First-principles data

| Crystal | Symmetry | Method | Result |
|---|---|---|---|
| Co6Fe | No. 12 | r²SCAN | 3d orbital population per Fe atom (occupied states) 6.7; centroid of the occupied Fe 3d PDOS (EF = 0) -3.31 eV; 3d orbital population per Co atom (occupied states) 7.7; centroid of the occupied Co 3d PDOS (EF = 0) -3.23 eV |
| ZnCo2FeC | No. 12 | r²SCAN | 3d orbital population per Fe atom (occupied states) 6.7; centroid of the occupied Fe 3d PDOS (EF = 0) -2.86 eV; 3d orbital population per Co atom (occupied states) 7.7; centroid of the occupied Co 3d PDOS (EF = 0) -2.57 eV; 3d orbital population per Zn atom (occupied states) 10; centroid of the occupied Zn 3d PDOS (EF = 0) -7.30 eV |
| PtCuSbS2 | No. 36 | r²SCAN | 5p orbital population per Sb atom (occupied states) 2.9; centroid of the occupied Sb 5p PDOS (EF = 0) -4.84 eV; 3p orbital population per S atom (occupied states) 4.7; centroid of the occupied S 3p PDOS (EF = 0) -4.19 eV |
| C16H30N2NiO10 | No. 2 | r2SCAN+rVV10 | 2p orbital population per C atom (occupied states) 2.7; barycentre of the filled part of the C 2p band referenced to the valence band edge Ev -6.14 eV; 2p orbital population per O atom (occupied states) 4.7; barycentre of the filled part of the O 2p band referenced to the valence band edge Ev -4.76 eV |
| Al11Cu9Ni4 | No. 65 | r²SCAN | 3d orbital population per Ni atom (occupied states) 9.0; centroid of the occupied Ni 3d PDOS (EF = 0) -2.47 eV; 3d orbital population per Cu atom (occupied states) 9.7; centroid of the occupied Cu 3d PDOS (EF = 0) -3.89 eV; 3p orbital population per Al atom (occupied states) 2.5; centroid of the occupied Al 3p PDOS (EF = 0) -4.39 eV |
| CaLa2MgIr | P4/mmm | r²SCAN | 5d orbital population per La atom (occupied states) 2.4; centroid of the occupied La 5d PDOS (EF = 0) -1.90 eV; 4f orbital population per La atom (occupied states) 0.2; centroid of the occupied La 4f PDOS (EF = 0) -1.97 eV; 5d orbital population per Ir atom (occupied states) 8.1; centroid of the occupied Ir 5d PDOS (EF = 0) -2.98 eV |
| AlIn2Ba3 | No. 14 | r²SCAN | 3p orbital population per Al atom (occupied states) 2.8; centroid of the occupied Al 3p PDOS (EF = 0) -1.50 eV |
| EuRuP2O8 | No. 12 | r²SCAN | 5d orbital population per Eu atom (occupied states) 0.8; centroid of the occupied Eu 5d PDOS (EF = 0) -5.46 eV; 4f orbital population per Eu atom (occupied states) 6.6; centroid of the occupied Eu 4f PDOS (EF = 0) -0.71 eV; 4d orbital population per Ru atom (occupied states) 6.0; centroid of the occupied Ru 4d PDOS (EF = 0) -3.30 eV |
| NaFeCl4 (sodium tetrachloroferrate) | No. 19 | r2SCAN+U+rVV10 | 3d orbital population per Fe atom (occupied states) 5.8; barycentre of the filled part of the Fe 3d band referenced to the valence band edge Ev -5.15 eV; 3p orbital population per Cl atom (occupied states) 5.6; barycentre of the filled part of the Cl 3p band referenced to the valence band edge Ev -1.33 eV |
| La3PdPt2 | R-3c | r²SCAN | 5d orbital population per Pt atom (occupied states) 8.9; centroid of the occupied Pt 5d PDOS (EF = 0) -3.75 eV |
| GaIr4La | No. 191 | r²SCAN | 4s orbital population per Ga atom (occupied states) 1.1; centroid of the occupied Ga 4s PDOS (EF = 0) -7.44 eV; 4p orbital population per Ga atom (occupied states) 2.2; centroid of the occupied Ga 4p PDOS (EF = 0) -4.12 eV |
| ZrIrAs | Imm2 | r²SCAN | 4d orbital population per Zr atom (occupied states) 3.1; centroid of the occupied Zr 4d PDOS (EF = 0) -2.78 eV; 5d orbital population per Ir atom (occupied states) 7.9; centroid of the occupied Ir 5d PDOS (EF = 0) -3.36 eV; 4s orbital population per As atom (occupied states) 1.5; centroid of the occupied As 4s PDOS (EF = 0) -12.51 eV |